Simulation summary

Crystal, Symmetry, System, Functional, Result
CsCl-type RuSi, Pm-3m, -, r²SCAN+rVV10, electronic density of states at the Fermi level N(EF) 0.118 per eV per atom
orthorhombic CoTe2, Pnnm, (110) surface, r2SCAN, E_vac − EF 5.09 eV
LiCd3InS5(001) slab, Pm, against: CdS, r²SCAN+rVV10, E_vac − E_VBM (semilocal DFT) 6.78 eV; χ (semilocal DFT) 5.27 eV
scheelite SrWO4, I41/a, -, r2SCAN, volume 14.7 Å3/atom
Re5B6, Cmmm, -, r2SCAN, calculated band gap 0.00 eV
ScIrO4, P21/c, -, r2SCAN, Wulff shape elongation 1.14; flatness of the Wulff construction 1.14; relative area of the most exposed facet family in the Wulff construction 22 %; weighted surface energy γ̄ (Wulff shape) 1.40 J/m2; formation energy at a particle size of 5 nm -1.929 eV per atom; equilibrium morphology sphericity 0.92
HgIn2SnS6, I41/amd, -, HSE06, calculated band gap 1.84 eV
RbHf5N6, P63/mmc, -, r2SCAN, bulk modulus B0 189 GPa